First-principles data

Sr3Ag4Ge2 (C2/m) by r2SCAN -> average net Bader charge per Sr atom 1.42 e, average net Bader charge per Ag atom -0.62 e, average net Bader charge per Ge atom -0.89 e